Computed values

crystal & space group & system & theory & lowest optical-branch frequency at the BZ center (negative for an imaginary mode) [cm^-1] \\
\hline
15R-zinc sulfide & - & ε$_{biax}$ = +1.5% in the (0001) plane & r²SCAN & 50.02 \\
Ge2Sn4Se5Te & P3m1 & - & N12 & 28.08 \\
LiSrP & P-6m2 & +2.4% biaxial strain in the (11-20) plane, other dimensions held & AM05 & 107.8 \\
Ba2CuO2F2 & I4/mmm & - & r²SCAN & 83.59 \\
CaPdAl$_6$ & P4/mmm & ε$_{biax}$ = -1.6% in the (001) plane & r²SCAN & 107.6 \\
CdHg$_5$S$_2$Se$_4$ & P1 & (001)-plane biaxial strain: +1%, cell clamped out of plane & PET-MAD-S 1.6 (machine-learned potential) & 20.53 \\
Ga$_2$B$_2$As$_3$Sb & R3m & lattice fixed to that of Ga$_2$B$_2$P$_3$Sb & MACE-MPA-0 (machine-learned potential) & 40.81 \\
CdZn$_2$Se$_3$ & P3m1 & pressurized to 3 GPa & Stillinger-Weber (force field) & 63.86 \\